added carbon atom in amorphous Ti47N33O20, in the deepest energy well of each simulation box, averaged over boxes by r2SCAN (remark: a most stable site has a host atom moved to another place, and a lower one may have been missed; a learned potential made the glass) -> minimum C–host separation 2.05 Å, C coordination number 6